Computed values

r²SCAN+rVV10 run on w-CoO(0001) with a bridging OH density of 5.7 × 10¹⁴ cm⁻² (Co native oxide model), reaction [C2H3O2]* + MoO2Cl2 → Cl* + [C2H3O2]MoO2Cl* at a full inhibitor layer of acetic acid (bound by AcOH + OH* → C2H3O2* + H2O; 5.7 per nm²), cell footprint 1.40 nm² (remark: not checked against measurements; from a constrained structure, not a true saddle) finished: apparent activation energy relative to the separated reactants = -0.67 eV
optB88-vdW//rev-vdW-DF2 run on reaction Ti(N(CH3)2)3(Cp)* → Ti(cyclo[CCHCHCHCH])(N(CH3)2)3* + H* on Si-terminated TiSi(210) (axes b < c < a) (remark: the same calculation in rev-vdW-DF2 missed its lab check; the barrier may be too low, as DFT didn't follow the whole path) finished: energy barrier for the surface reaction from the adsorbed initial state = 0.58 eV, E_TS relative to the gas-phase reactant = -0.76 eV